Computed values

| Compound | System | Method | Remark | Mean O-Si bond length to the surface [Å] | Mean net Bader charge of the largest adsorbed fragment per molecule [e] | Δμ per cell vs. the uninhibited surface (positive for positive end outward) [e Å] |
|---|---|---|---|---|---|---|
| OH-terminated amorphous SiO2 (4.1 OH nm⁻²) | inhibitor layer of pivalic acid (bound by tBuCOOH + OH* → C5H9O2* + H2O), 1.45 nm² cell, 0.7 molecules per nm² | r2SCAN+rVV10 | one patch of a glass that a learned potential made; the slab has a lower form | 1.65 | -0.82 | 0.03 |